Relaxed structures from a DFT study of these cases:
- C on O's site with added H near the interface of amorphous HfO2 on amorphous In3GaZn2O8
- C on O's site near the interface of amorphous HfO2 on amorphous In3GaZn2O8

They can include metastable forms and reference structures, such as a clean host or a free molecule. Learned potentials proposed many of the starting structures, and made any amorphous part.

A periodic cell (CGa10Hf40In30O159Zn20, charge +3, net moment 1 μB), relaxed in r2SCAN:
260
Lattice="11 0 0 0 11 0 0 0 26.6804" pbc="T T T"
In 1.727 9.255 0.297
O 4.354 5.729 0.354
O 5.084 10.976 0.52
Ga 0.822 4.081 0.749
O 3.473 8.25 0.752
O 10.498 5.389 0.905
In 9.61 1.828 0.954
Zn 5.068 1.852 1.069
O 0.404 7.775 1.135
O 6.979 5.282 1.429
Zn 6.902 7.38 1.442
O 7.43 9.648 1.493
O 8.851 7.333 1.592
In 9.627 9.39 1.803
O 0.555 2.616 1.905
O 0.714 10.196 1.937
In 1.852 0.954 2.044
O 1.926 5.027 2.017
In 4.855 9.493 1.989
In 3.652 6.485 2.132
Zn 7.226 0.393 2.311
In 8.866 5.255 2.316
O 3.552 2.163 2.383
Ga 0.732 6.451 2.415
O 9.241 0.403 2.482
O 6.374 2.239 2.538
Zn 5.904 4.1 2.47
O 9.113 3.193 2.74
O 5.385 7.592 2.775
O 3.14 10.411 2.969
Zn 3.009 3.77 3.315
O 2.117 7.309 3.33
O 4.574 5 3.497
O 5.806 10.675 3.567
O 10.513 5.872 3.665
Zn 4.314 0.898 3.763
In 1.577 9.229 3.754
Zn 7.751 2.41 3.94
In 10.961 3.43 3.935
O 10.294 9.08 3.893
O 0.706 1.301 4.204
O 7.888 5.635 4.21
In 9.986 0.126 4.508
In 9.249 7.372 4.643
In 5.782 6.577 4.65
O 8.042 0.678 4.937
O 1.842 3.822 4.862
O 7.292 8.077 4.93
O 3.561 1.43 5.407
In 6.672 9.936 5.35
O 7.055 3.09 5.633
O 9.781 3.669 5.624
O 3.885 6.895 5.745
Ga 8.075 4.657 5.815
O 1.903 9.187 5.821
In 1.584 1.456 6.134
In 2.628 5.259 6.173
O 6.298 5.47 6.327
O 4.766 9.733 6.38
O 10.769 0.118 6.493
O 9.889 8.03 6.505
Ga 3.425 8.448 6.585
Ga 4.274 0.472 6.804
Zn 5.482 3.577 6.783
In 7.655 1.46 6.917
Zn 0.333 9.224 6.943
O 7.507 10.395 7.222
O 5.594 1.576 7.407
O 8.798 5.398 7.393
O 1.023 5.601 7.402
O 3.787 4.149 7.45
In 10.563 4.06 7.608
O 2.743 0.479 7.807
O 0.864 2.38 7.897
Ga 9.077 7.168 7.856
O 9.085 2.359 8.078
Zn 6.459 6.063 8.11
O 2.988 8.125 8.419
In 10.361 0.61 8.502
O 6.367 4.067 8.722
O 7.498 7.643 8.715
O 0.567 9.763 8.861
Zn 1.348 6.651 8.966
In 7.052 9.768 9.117
O 10.349 7.101 9.194
Zn 2.196 2.087 9.273
Zn 5.434 1.332 9.395
In 2.678 10.035 9.355
In 4.381 4.462 9.451
O 4.913 10.407 9.629
In 8.037 3.363 9.693
O 10.138 4.329 9.745
O 5.314 6.429 9.718
O 9.097 10.061 9.728
O 7.29 1.172 9.754
O 4.035 2.485 9.906
O 2.711 5.582 10.193
Ga 10.521 8.813 10.223
O 10.492 1.208 10.451
In 3.666 7.417 10.467
O 2.324 0.553 10.694
Ga 9.77 5.979 10.652
O 1.249 7.748 10.721
O 7.949 5.332 10.944
In 6.948 7.134 10.987
O 1.732 3.064 11.152
O 6.617 9.157 11.185
In 8.605 0.604 11.264
O 9.146 7.681 11.303
In 10.706 3.035 11.46
O 3.455 9.113 11.599
Ga 5.08 10.135 11.592
O 8.602 2.799 11.684
Zn 0.79 0.354 11.799
In 3.555 1.908 11.922
O 10.87 9.66 12.012
In 2.217 4.808 12.112
O 4.173 3.994 12.234
O 5.404 0.901 12.255
O 10.432 5.151 12.312
O 5.305 6.765 12.503
Zn 8.523 4.553 12.66
In 1.407 8.336 12.721
O 10.825 1.495 13.056
In 9.143 8.784 13.083
O 8.195 10.755 13.106
Ga 5.037 5.162 13.298
O 2.185 6.43 13.441
O 2.561 0.97 13.546
C 6.819 3.912 13.536
O 6.852 2.738 13.691
O 5.163 9.904 13.671
O 1.229 3.912 13.894
O 10.703 7.576 13.901
O 7.631 7.659 13.911
Zn 5.776 8.091 13.903
Hf 6.273 0.525 14.261
Hf 0.155 5.679 14.298
Zn 3.325 10.354 14.319
Zn 9.651 0.692 14.505
Hf 1.114 2.01 14.638
O 2.225 8.737 14.664
O 4.27 5.237 14.986
O 9.35 5.231 15.114
O 5.027 1.976 15.259
O 7.974 0.566 15.425
O 10.279 2.467 15.438
Hf 3.053 7.021 15.416
O 0.361 10.96 15.361
Zn 7.966 6.652 15.462
O 4.849 7.942 15.643
O 1.301 6.011 15.979
Hf 5.503 3.892 16.058
O 5.766 10.758 16.171
O 2.335 2.287 16.252
O 3.008 10.621 16.271
O 6.666 5.493 16.391
O 7.299 2.884 16.499
Hf 9.181 3.705 16.529
Hf 1.208 9.774 16.663
Hf 4.176 1.056 16.938
O 7.619 7.924 16.992
Hf 5.762 8.927 17.183
O 2.513 7.829 17.333
Hf 7.686 0.928 17.35
O 10.722 8.213 17.355
O 4.318 3.561 17.516
O 0.107 4.15 17.541
O 9.404 10.727 17.694
Hf 1.996 3.318 17.918
Hf 0.839 6.556 17.925
O 8.729 4.912 18.072
O 9.194 2.177 18.177
O 5.845 1.301 18.324
Hf 8.982 8.818 18.347
Hf 7.049 6.06 18.357
O 1.193 10.708 18.445
O 5.297 7.424 18.465
O 4.447 9.948 18.487
O 7.154 10.027 18.494
O 3.278 1.809 18.696
O 2.18 5.16 18.826
O 0.829 2.191 19.136
Hf 10.431 0.603 19.245
O 6.008 4.736 19.25
Hf 10.075 3.757 19.446
Hf 5.164 2.985 19.535
O 8.295 7.245 19.518
Hf 3.625 8.183 19.453
O 10.685 5.901 19.564
O 1.491 7.692 19.718
O 10.009 9.475 19.973
Hf 5.861 10.732 20.053
Hf 2.434 0.693 20.169
O 6.782 2.412 20.523
O 8.625 4.546 20.625
O 9.763 2.003 20.678
O 3.608 6.607 20.734
O 2.649 9.724 20.742
O 4.464 1.054 20.761
Hf 1.522 5.758 20.769
O 5.022 9.07 20.903
O 0.553 0.204 21.022
O 0.426 4.014 21.085
O 4.234 3.721 21.174
Hf 9.265 6.36 21.169
Hf 0.646 9.084 21.234
O 7.314 10.635 21.363
O 2.235 1.944 21.765
O 0.097 6.996 21.899
Hf 7.51 3.475 21.99
Hf 0.223 2.141 22.14
O 8.019 7.62 22.12
Hf 4.401 5.516 22.303
O 6.407 5.193 22.38
O 2.248 5.632 22.625
Hf 3.872 9.138 22.643
Hf 4.118 2.16 22.7
Hf 8.175 9.537 22.695
O 1.937 8.577 22.841
O 10.197 9.406 22.8
O 8.855 5.336 23.04
O 4.161 0.037 23.133
O 6.186 2.365 23.235
O 8.931 2.595 23.253
O 4.798 7.386 23.293
O 0.563 0.68 23.74
O 4.034 4.05 23.665
O 0.44 3.261 23.834
Hf 7.256 6.583 23.824
Hf 1.347 6.893 23.903
O 7.251 8.645 24.287
O 8.602 10.923 24.259
O 3.198 1.834 24.583
Hf 9.725 4.212 24.556
Hf 7.509 1.7 24.679
Hf 10.486 10.246 24.724
O 6.116 0.194 24.921
O 10.92 5.912 24.918
O 3.732 9.192 24.874
O 5.744 5.793 25
O 2.796 6.315 25.106
Hf 4.111 0.116 25.289
Hf 1.163 1.887 25.294
O 0.577 8.506 25.264
O 8.022 3.518 25.449
O 8.412 6.244 25.478
Hf 3.85 4.307 25.638
Hf 4.49 7.382 25.632
Hf 7.259 9.902 26.107
O 10.837 0.55 26.225
O 10.576 3.114 26.196
O 9.27 9.145 26.225
O 5.292 3.128 26.349
O 2.152 3.508 26.294
Zn 6.744 4.667 26.309
Hf 10.018 7.117 26.373
O 2.38 0.307 26.528
O 7.913 0.972 26.64
O 6.042 8.283 26.587

A periodic cell (CGa10Hf40In30O159Zn20, charge +3, net moment 1 μB), relaxed in r2SCAN:
260
Lattice="11 0 0 0 11 0 0 0 26.6804" pbc="T T T"
In 1.721 9.252 0.312
O 4.363 5.738 0.365
O 5.098 10.985 0.517
O 3.468 8.252 0.748
Ga 0.813 4.085 0.762
O 10.483 5.387 0.925
In 9.611 1.826 0.971
Zn 5.079 1.857 1.077
O 0.407 7.768 1.151
O 6.985 5.287 1.443
Zn 6.896 7.38 1.462
O 7.423 9.662 1.513
O 8.844 7.337 1.612
In 9.607 9.386 1.829
O 0.56 2.606 1.923
O 0.684 10.194 1.943
In 1.849 0.94 2.001
O 1.923 5.041 2.005
In 4.847 9.487 1.968
In 3.64 6.492 2.134
Zn 7.217 0.405 2.332
In 8.862 5.248 2.344
O 3.545 2.15 2.372
Ga 0.722 6.446 2.435
O 9.23 0.401 2.501
Zn 5.9 4.102 2.462
O 6.374 2.246 2.552
O 9.106 3.182 2.759
O 5.367 7.591 2.784
O 3.109 10.394 2.944
Zn 2.993 3.766 3.276
O 2.107 7.312 3.343
O 4.567 4.99 3.492
O 5.757 10.681 3.548
O 10.497 5.878 3.682
Zn 4.255 0.883 3.765
In 1.544 9.229 3.755
O 10.269 9.06 3.934
Zn 7.737 2.412 3.971
In 10.944 3.381 3.958
O 0.631 1.271 4.272
O 7.875 5.576 4.252
In 9.922 0.093 4.544
In 5.764 6.537 4.651
In 9.233 7.337 4.676
O 1.82 3.84 4.795
O 7.978 0.651 4.928
O 7.275 8.041 4.864
In 6.606 9.88 5.288
O 3.449 1.343 5.401
O 9.758 3.652 5.638
O 7.036 3.04 5.687
O 3.853 6.856 5.744
O 1.827 9.158 5.832
Ga 8.045 4.609 5.866
In 2.581 5.227 6.133
In 1.498 1.289 6.201
O 6.285 5.463 6.353
O 4.713 9.657 6.354
O 10.672 0.014 6.556
O 9.837 7.868 6.595
Ga 3.353 8.398 6.576
Zn 5.429 3.515 6.738
Ga 4.197 0.386 6.774
In 7.579 1.331 6.945
Zn 0.252 9.13 6.968
O 7.481 10.247 7.139
O 5.512 1.5 7.349
O 0.915 5.553 7.299
O 3.75 4.109 7.389
O 8.726 5.216 7.538
In 10.565 3.96 7.606
O 2.688 0.373 7.81
Ga 9.012 7.008 7.949
O 9.065 2.243 8.042
O 0.802 2.269 7.951
Zn 6.291 6.021 8.148
O 2.886 8.059 8.395
In 10.279 0.488 8.587
O 6.253 3.975 8.697
O 7.41 7.538 8.744
Zn 1.216 6.617 8.849
O 0.525 9.668 8.908
In 6.966 9.674 9.037
Zn 5.339 1.256 9.335
O 10.242 6.954 9.324
Zn 2.044 2.014 9.398
In 4.291 4.371 9.417
In 2.64 9.98 9.388
O 7.193 0.87 9.498
In 8.059 3.421 9.482
O 4.818 10.334 9.619
O 9.061 9.886 9.742
O 10.083 4.212 9.813
O 5.204 6.354 9.827
O 3.943 2.397 9.895
O 2.545 5.437 9.918
Ga 10.495 8.69 10.264
In 3.473 7.292 10.441
O 10.301 1.111 10.563
O 1.213 7.63 10.717
O 2.262 0.478 10.758
Ga 9.639 5.807 10.85
O 7.801 5.205 10.894
In 6.92 7.112 10.99
In 8.328 0.434 11.179
O 1.573 2.924 11.204
O 6.618 9.176 11.156
O 8.171 2.613 11.491
O 9.069 7.528 11.46
In 10.374 2.945 11.585
O 3.438 9.054 11.573
Ga 5.052 10.098 11.578
Zn 0.695 0.348 11.823
In 1.762 4.869 11.772
In 3.568 1.968 11.936
Zn 6.712 3.872 11.988
O 4.682 4 12.048
O 10.933 9.556 12.088
O 5.462 0.911 12.232
O 10.647 5.015 12.312
O 2.924 6.414 12.642
In 1.577 8.237 12.699
O 5.833 6.69 12.778
Ga 4.495 5.497 13.129
O 8.21 10.779 13.136
O 10.82 1.555 13.16
In 9.374 8.622 13.196
O 2.652 1.033 13.573
O 5.188 9.906 13.655
O 1.679 4.015 13.795
O 0.003 7.282 13.792
C 7.125 3.979 13.99
Zn 5.969 8.154 14.004
Hf 6.376 0.497 14.215
O 8.274 3.825 14.272
Zn 3.384 10.386 14.331
Zn 9.692 0.552 14.413
O 7.841 8.246 14.418
Hf 0.174 5.366 14.484
Hf 1.246 2.185 14.584
O 2.365 8.672 14.631
O 4.292 5.392 14.976
O 5.209 2.045 15.132
O 10.674 3.329 15.261
O 0.376 0.122 15.422
O 8.091 0.92 15.377
O 9.569 5.678 15.627
Zn 8.062 6.835 15.615
Hf 3.22 7.154 15.637
O 4.995 8.067 15.734
Hf 5.61 4.025 15.944
O 1.488 6.02 15.939
O 5.924 10.837 16.169
O 2.379 2.34 16.25
O 3.079 10.694 16.271
Hf 9.148 3.864 16.536
O 6.736 5.599 16.45
O 7.272 2.995 16.688
Hf 1.248 9.897 16.709
Hf 4.271 1.203 16.879
O 7.643 7.986 17.184
Hf 7.726 1.036 17.331
Hf 5.848 9.043 17.296
O 4.395 3.546 17.416
O 2.59 7.9 17.416
O 10.815 8.296 17.375
O 0.196 4.33 17.635
O 9.447 10.787 17.684
Hf 2.064 3.399 17.92
Hf 0.845 6.541 17.909
O 9.35 2.258 18.053
O 8.735 4.929 18.156
O 5.864 1.346 18.311
Hf 7.077 6.14 18.434
Hf 9.06 8.887 18.395
O 5.325 7.487 18.515
O 4.5 10.013 18.542
O 1.252 10.787 18.458
O 7.229 10.138 18.573
O 3.33 1.871 18.679
O 2.271 5.247 18.835
O 0.893 2.266 19.129
Hf 10.478 0.683 19.235
O 5.993 4.825 19.306
Hf 10.123 3.83 19.449
Hf 5.2 3.049 19.502
Hf 3.658 8.25 19.494
O 10.724 5.97 19.587
O 8.366 7.301 19.582
O 1.514 7.75 19.747
O 10.058 9.574 20.001
Hf 5.913 10.826 20.102
Hf 2.484 0.768 20.174
O 6.818 2.432 20.485
O 9.788 2.058 20.64
O 8.67 4.587 20.664
O 4.487 1.127 20.775
Hf 1.565 5.828 20.78
O 3.642 6.685 20.78
O 2.68 9.793 20.762
O 5.07 9.148 20.942
O 0.595 0.279 21.017
O 0.46 4.071 21.094
O 4.274 3.761 21.174
Hf 9.307 6.397 21.218
Hf 0.69 9.146 21.257
O 7.338 10.711 21.442
O 2.258 2.007 21.778
O 0.136 7.041 21.933
Hf 7.527 3.495 21.977
Hf 0.242 2.19 22.139
O 8.037 7.647 22.152
Hf 4.433 5.543 22.313
O 6.438 5.213 22.397
O 2.279 5.667 22.636
Hf 4.137 2.203 22.709
Hf 3.911 9.17 22.666
Hf 8.196 9.562 22.725
O 10.222 9.443 22.813
O 1.973 8.613 22.858
O 4.17 0.078 23.143
O 8.881 5.377 23.075
O 6.209 2.387 23.224
O 8.954 2.624 23.237
O 4.846 7.41 23.316
O 0.57 0.713 23.743
O 4.055 4.08 23.676
O 0.456 3.294 23.845
Hf 7.268 6.606 23.845
Hf 1.359 6.922 23.914
O 7.272 8.669 24.32
O 8.626 10.947 24.282
O 3.212 1.871 24.602
Hf 9.737 4.237 24.57
Hf 7.526 1.715 24.674
Hf 10.506 10.272 24.741
O 6.131 0.218 24.924
O 10.935 5.935 24.94
O 3.771 9.217 24.88
O 5.757 5.804 25.018
O 2.81 6.337 25.114
Hf 4.125 0.143 25.294
Hf 1.173 1.915 25.295
O 0.589 8.529 25.274
O 8.03 3.529 25.446
O 8.415 6.251 25.506
Hf 4.505 7.394 25.636
Hf 3.855 4.32 25.651
Hf 7.264 9.923 26.126
O 10.857 0.574 26.239
O 10.579 3.124 26.208
O 9.281 9.163 26.247
O 2.154 3.525 26.311
Zn 6.757 4.676 26.318
O 5.298 3.145 26.367
Hf 10.017 7.127 26.395
O 2.388 0.306 26.533
O 7.919 0.989 26.646
O 6.043 8.299 26.612

A periodic cell (CGa10Hf40In30O159Zn20, charge +3, net moment 1 μB), relaxed in r2SCAN:
260
Lattice="11 0 0 0 11 0 0 0 26.6804" pbc="T T T"
O 7.902 0.96 -0.002
O 4.328 5.729 0.341
In 1.715 9.252 0.269
O 5.053 0.01 0.53
Ga 0.838 4.076 0.748
O 3.459 8.252 0.745
In 9.627 1.826 0.948
O 10.519 5.395 0.92
Zn 5.032 1.886 1.054
O 0.398 7.786 1.142
O 6.974 5.298 1.438
Zn 6.907 7.396 1.426
O 7.423 9.626 1.48
O 8.856 7.333 1.63
In 9.622 9.389 1.798
O 0.563 2.614 1.919
O 0.708 10.205 1.932
In 1.87 0.95 1.988
O 1.926 5.016 2.04
In 4.849 9.494 1.958
In 3.649 6.49 2.119
Zn 7.205 0.422 2.179
In 8.867 5.248 2.31
O 3.542 2.177 2.397
Ga 0.725 6.447 2.408
O 9.224 0.403 2.484
O 6.358 2.249 2.532
Zn 5.895 4.106 2.451
O 9.111 3.19 2.76
O 5.38 7.601 2.781
O 3.138 10.419 2.966
Zn 2.998 3.784 3.329
O 2.113 7.308 3.326
O 4.574 5.002 3.498
O 5.811 10.692 3.53
O 10.523 5.855 3.677
In 1.572 9.231 3.727
Zn 4.311 0.902 3.753
Zn 7.733 2.363 3.93
In 10.965 3.438 3.941
O 10.288 9.085 3.912
O 0.677 1.313 4.234
O 7.9 5.628 4.219
In 9.974 0.13 4.505
In 5.784 6.558 4.633
In 9.251 7.365 4.638
O 1.858 3.799 4.916
O 8.039 0.665 4.969
O 7.292 8.053 4.989
In 6.652 9.933 5.29
O 3.564 1.413 5.417
O 7.058 3.058 5.644
O 9.8 3.67 5.648
Ga 8.09 4.622 5.8
O 3.881 6.85 5.774
O 1.897 9.179 5.807
In 1.58 1.447 6.13
In 2.648 5.214 6.239
O 6.287 5.421 6.302
O 4.754 9.698 6.389
O 10.76 0.098 6.529
O 9.958 7.951 6.525
Ga 3.405 8.418 6.57
Ga 4.256 0.438 6.81
Zn 5.478 3.562 6.788
In 7.628 1.44 6.95
Zn 0.332 9.235 6.927
O 7.433 10.371 7.195
O 5.552 1.574 7.431
O 8.797 5.371 7.408
O 1.058 5.531 7.51
In 10.539 4.024 7.647
O 3.81 4.158 7.586
O 2.716 0.442 7.813
O 0.853 2.357 7.911
Ga 9.152 7.106 7.882
Zn 6.52 6.053 8.048
O 9.085 2.324 8.089
O 2.933 8.069 8.414
In 10.376 0.631 8.524
O 6.468 4.063 8.717
O 7.57 7.588 8.732
Zn 1.339 6.875 8.817
O 0.534 9.642 8.922
In 6.94 9.68 9.03
Zn 2.174 2.102 9.279
O 10.396 7.099 9.303
Zn 5.391 1.275 9.411
In 2.681 9.984 9.359
In 4.579 4.378 9.531
O 5.333 6.428 9.605
O 4.849 10.375 9.602
O 7.247 1.237 9.731
O 8.982 10.093 9.652
In 8.063 3.322 9.769
O 10.069 4.266 9.791
O 4.008 2.445 9.97
Ga 10.259 8.85 10.161
O 10.399 1.16 10.508
O 2.204 0.524 10.658
In 3.811 7.241 10.663
Ga 9.758 5.903 10.768
O 1.725 6.862 10.813
In 6.997 7.096 10.98
O 1.707 3.095 11.147
O 7.969 5.267 11.144
O 6.57 9.122 11.059
In 8.46 0.564 11.248
O 9.102 7.679 11.317
O 3.813 5.064 11.415
O 3.334 9.088 11.492
In 10.646 2.97 11.605
Ga 5.047 10.043 11.593
Zn 0.688 0.264 11.799
O 8.546 2.698 11.807
In 3.446 1.757 11.88
O 0.042 9.419 11.853
O 5.808 3.333 11.954
In 1.803 4.997 11.975
O 5.357 0.807 12.199
O 10.69 5.18 12.228
O 5.392 7.009 12.453
In 1.583 8.208 12.712
C 6.022 4.019 12.896
Zn 8.14 4.275 12.9
O 8.167 10.608 13.028
O 10.86 1.42 13.122
In 9.281 8.736 13.13
Ga 4.479 5.565 13.151
O 2.694 6.473 13.413
O 2.614 0.974 13.589
O 5.157 9.816 13.623
O 10.869 7.445 13.802
O 1.212 3.935 13.879
Zn 5.953 8.081 14.024
O 7.799 7.696 14.057
Hf 6.339 0.394 14.208
Zn 3.377 10.349 14.408
O 9.097 4.671 14.455
Hf 10.983 5.559 14.457
Zn 9.758 0.73 14.693
Hf 1.173 2.043 14.693
O 2.255 8.747 14.689
O 5.248 2.013 14.965
O 4.392 5.332 14.992
O 8.039 0.447 15.376
O 0.46 10.979 15.385
Hf 3.126 7.046 15.504
O 10.411 2.498 15.59
Zn 8.28 6.726 15.596
O 4.92 7.994 15.669
Hf 5.742 3.924 15.773
O 1.494 5.87 15.911
O 5.761 10.788 16.103
O 2.473 2.453 16.199
O 7.445 2.818 16.308
O 6.933 5.44 16.342
O 9.996 5.973 16.274
O 3.062 10.773 16.31
Hf 9.188 3.882 16.468
Hf 1.304 9.769 16.711
Hf 4.308 1.25 16.829
O 7.612 7.955 17.048
Hf 5.788 8.969 17.228
Hf 7.771 0.954 17.317
O 4.716 3.449 17.305
O 2.475 7.89 17.319
O 10.771 8.314 17.371
O 0.078 4.119 17.606
Hf 0.611 6.44 17.715
O 9.458 10.714 17.656
Hf 1.941 3.344 17.916
O 9.207 2.124 18.209
O 8.575 4.679 18.225
O 5.918 1.306 18.273
Hf 7.04 6.053 18.347
Hf 9.01 8.834 18.344
O 5.269 7.412 18.411
O 4.472 9.935 18.521
O 7.195 10.066 18.491
O 1.256 10.699 18.476
O 3.351 1.926 18.634
O 2.157 5.184 18.728
O 0.868 2.144 19.125
Hf 10.448 0.581 19.25
O 5.939 4.847 19.337
Hf 3.58 8.18 19.413
Hf 5.233 3.021 19.47
Hf 10.007 3.703 19.462
O 10.644 5.885 19.511
O 8.307 7.212 19.492
O 1.46 7.727 19.738
O 9.989 9.509 19.991
Hf 5.876 10.722 20.048
Hf 2.481 0.705 20.083
O 6.814 2.448 20.501
O 4.494 1.061 20.709
O 9.79 1.961 20.699
O 8.673 4.527 20.74
Hf 1.502 5.791 20.671
O 3.599 6.592 20.663
O 2.687 9.735 20.731
O 5.052 9.056 20.905
O 0.612 0.203 21.003
O 0.456 4.003 21.038
O 4.274 3.701 21.144
Hf 9.261 6.37 21.165
Hf 0.678 9.091 21.207
O 7.319 10.662 21.376
O 2.276 1.941 21.711
O 0.08 6.992 21.884
Hf 7.471 3.489 22.017
Hf 0.29 2.148 22.095
O 8.002 7.631 22.105
Hf 4.384 5.508 22.23
O 6.395 5.207 22.398
O 2.241 5.644 22.549
Hf 3.884 9.144 22.612
Hf 4.129 2.16 22.663
Hf 8.182 9.545 22.683
O 1.943 8.573 22.822
O 10.198 9.414 22.797
O 4.185 0.043 23.116
O 8.842 5.377 23.096
O 6.173 2.359 23.258
O 8.884 2.616 23.284
O 4.783 7.377 23.279
O 4.018 4.06 23.624
O 0.586 0.677 23.728
O 0.43 3.255 23.816
Hf 7.246 6.593 23.822
Hf 1.338 6.875 23.846
O 7.255 8.652 24.282
O 8.599 10.927 24.277
Hf 9.72 4.202 24.549
O 3.201 1.841 24.564
Hf 7.5 1.711 24.701
Hf 10.496 10.251 24.7
O 6.12 0.188 24.937
O 10.915 5.912 24.911
O 3.726 9.202 24.866
O 5.739 5.796 25.007
O 2.788 6.304 25.066
O 0.575 8.502 25.249
Hf 4.115 0.123 25.268
Hf 1.167 1.895 25.274
O 8.046 3.509 25.51
O 8.386 6.276 25.521
Hf 3.857 4.309 25.598
Hf 4.469 7.38 25.604
Hf 7.273 9.878 26.081
O 10.837 0.562 26.213
O 10.599 3.124 26.202
O 9.284 9.143 26.229
O 5.305 3.136 26.325
O 2.17 3.505 26.295
Zn 6.757 4.694 26.306
Hf 10.027 7.113 26.36
O 2.376 0.311 26.519
O 6.02 8.291 26.577
